Simulation summary

TaWSe2Te2 (P-6m2) by r2SCAN+rVV10 → calculated band gap 0.0 eV